[CCSD(T)//ωB97X-D3(BJ)] gaseous BH(NH2)2, name: diaminoborane (remark: not checked against measurements): adiabatic ionization energy = 9.38 eV
[ωB97M-V//ωB97X-D3(BJ)] gaseous NiF3, name: nickel trifluoride (remark: not checked against measurements; a ground state's spin is unsure): adiabatic ionization energy = 13.60 eV
[ωB97M-V//ωB97X-D3(BJ)] gaseous NHF2, name: difluoroamine (remark: not checked against measurements): adiabatic ionization energy = 11.13 eV, adiabatic electron affinity for forming the anion as weakly bound fragments = 1.81 eV, vertical detachment energy (VDE) of the anion as a loosely bound fragment complex = 4.22 eV
[B2GP-PLYP-D3(BJ)//ωB97X-D3(BJ)] gaseous SiI, name: iodosilylidyne radical: adiabatic ionization energy = 7.15 eV
[r2SCAN-D4//ωB97X-D3(BJ)] gaseous CCl3I, name: trichloroiodomethane (remark: not checked against measurements): adiabatic ionization energy (cation is a weakly bound complex of fragments) = 9.22 eV, electron affinity (vertical) = 0.90 eV, adiabatic electron affinity (AEA) = 2.04 eV, vertical photodetachment energy of the anion = 2.73 eV
[r2SCAN-D4//ωB97X-D3(BJ)] gaseous SiHCl2, name: dichlorosilyl radical: adiabatic ionization energy = 7.93 eV
[PBE0-D3(BJ)//ωB97X-D3(BJ)] gaseous GaH3(SMe2), name: (dimethyl sulfide)trihydridogallium (remark: not checked against measurements; DFT may falsely share the charge between the ion's pieces): adiabatic ionization energy (cation is a weakly bound complex of fragments) = 8.42 eV
[PBE0-D3(BJ)//ωB97X-D3(BJ)] gaseous SiCl2Br, name: bromodichlorosilyl radical: adiabatic ionization energy = 7.85 eV
[CCSD(T)//ωB97X-D3(BJ)] gaseous CuCl(OH2), name: aquachlorocopper (remark: not checked against measurements): adiabatic ionization energy = 9.27 eV, electron affinity (vertical) = 0.53 eV, adiabatic electron affinity for forming the anion as weakly bound fragments = 0.46 eV, vertical detachment energy (VDE) of the anion as a loosely bound fragment complex = 1.88 eV
[CCSD(T)//ωB97X-D3(BJ)] gaseous RuMeCl, name: chloro(methyl)ruthenium (remark: not checked against measurements; a ground state's spin is unsure): adiabatic ionization energy = 8.21 eV, electron affinity (vertical) = 2.05 eV, adiabatic electron affinity (AEA) = 2.15 eV
[r2SCAN-D4//ωB97X-D3(BJ)] gaseous InH(NH2), name: amidohydridoindium (remark: not checked against measurements; a structure keeps a stray imaginary mode): adiabatic ionization energy = 6.73 eV, adiabatic electron affinity (AEA) = 1.45 eV, vertical photodetachment energy of the anion = 1.69 eV
[ωB97M-V//ωB97X-D3(BJ)] gaseous Ga(SMe)2, name: bis(methanethiolato)gallium (remark: not checked against measurements): adiabatic ionization energy = 6.71 eV
[PBE0-D3(BJ)//ωB97X-D3(BJ)] gaseous GaH2(NEt2), name: (diethylamido)dihydridogallium (remark: not checked against measurements): adiabatic ionization energy = 7.57 eV
[PBE0-D3(BJ)//ωB97X-D3(BJ)] gaseous GaMe2(NiPr2), name: (diisopropylamido)dimethylgallium (remark: not checked against measurements): adiabatic ionization energy = 6.83 eV
[PBE0-D3(BJ)//ωB97X-D3(BJ)] gaseous GaCl2(NEtMe), name: dichloro(ethylmethylamido)gallium (remark: not checked against measurements): adiabatic ionization energy = 8.11 eV, adiabatic electron affinity (AEA) = 1.21 eV, vertical photodetachment energy of the anion = 2.29 eV
[ωB97M-V//ωB97X-D3(BJ)] gaseous InCl(StBu), name: (tert-butanethiolato)chloroindium (remark: not checked against measurements): adiabatic ionization energy = 7.03 eV
[ωB97M-V//ωB97X-D3(BJ)] gaseous Ir(C2Me2), name: (2-butyne)iridium (remark: not checked against measurements; a ground state's spin is unsure): adiabatic ionization energy = 6.88 eV
[ωB97M-V//ωB97X-D3(BJ)] gaseous ZnMe2, name: dimethylzinc (remark: not checked against measurements): adiabatic ionization energy = 9.04 eV
[ωB97M-V//ωB97X-D3(BJ)] gaseous RuF3, name: ruthenium trifluoride (remark: not checked against measurements; a ground state's spin is unsure): adiabatic ionization energy = 10.71 eV
[PBE0-D3(BJ)//ωB97X-D3(BJ)] gaseous Al(NMe2)3, name: tris(dimethylamido)aluminium (remark: not checked against measurements): adiabatic ionization energy = 7.37 eV
[CCSD(T)//ωB97X-D3(BJ)] gaseous MoCl5, name: molybdenum pentachloride (remark: not checked against measurements): adiabatic ionization energy = 9.16 eV, electron affinity (vertical) = 3.80 eV, adiabatic electron affinity (AEA) = 4.20 eV, vertical photodetachment energy of the anion = 4.30 eV
[r2SCAN-D4//ωB97X-D3(BJ)] gaseous c-C4H2F6, name: 1,1,2,2,3,3-hexafluorocyclobutane (remark: not checked against measurements): adiabatic ionization energy (AIE) including structural rearrangement of the cation = 10.27 eV
[ωB97M-V//ωB97X-D3(BJ)] gaseous Ni(EtCp), name: (ethylcyclopentadienyl)nickel (remark: a ground state's spin is unsure): adiabatic ionization energy = 6.67 eV
[B2GP-PLYP-D3(BJ)//ωB97X-D3(BJ)] gaseous CuF(OH), name: fluoro(hydroxo)copper (remark: not checked against measurements; a ground state's spin is unsure): adiabatic ionization energy = 11.10 eV
[ωB97M-V//ωB97X-D3(BJ)] gaseous C5HF6 (SMILES F[C]1C(F)=CC(F)(F)C1(F)F) (remark: not checked against measurements): adiabatic ionization energy = 8.83 eV
[CCSD(T)//ωB97X-D3(BJ)] gaseous ReH3, name: rhenium trihydride (remark: not checked against measurements; a ground state's spin is unsure): adiabatic ionization energy = 7.72 eV, electron affinity (vertical) = 1.42 eV
[CCSD(T)//ωB97X-D3(BJ)] gaseous GaCl3(C2H4), name: trichloro(ethylene)gallium (remark: not checked against measurements; DFT may falsely share the charge between the ion's pieces): adiabatic ionization energy (cation is a weakly bound complex of fragments) = 10.12 eV
[ωB97M-V//ωB97X-D3(BJ)] gaseous SiH3SiHSiH2SiH3 (remark: not checked against measurements): adiabatic ionization energy = 6.58 eV
[PBE0-D3(BJ)//ωB97X-D3(BJ)] gaseous SFBr, name: bromofluorosulfur: adiabatic ionization energy = 9.35 eV
[B2GP-PLYP-D3(BJ)//ωB97X-D3(BJ)] gaseous PtS2, name: platinum disulfide (remark: not checked against measurements; a ground state's spin is unsure): adiabatic ionization energy (AIE) including structural rearrangement of the cation = 9.52 eV
[r2SCAN-D4//ωB97X-D3(BJ)] gaseous SiHFBrI, name: bromofluoroiodosilane: adiabatic ionization energy = 9.73 eV
[r2SCAN-D4//ωB97X-D3(BJ)] gaseous c-Si5H10, name: cyclopentasilane: adiabatic ionization energy = 8.63 eV